SevenNet-0 (machine-learned potential) predicts that HfMo2N3 [Immm] has a mean atomic volume of 10.6 Å³/atom.

DFT-PBEsol gives orthorhombic ThAl [Cmcm] a formation energy per atom of -0.28 eV atom⁻¹.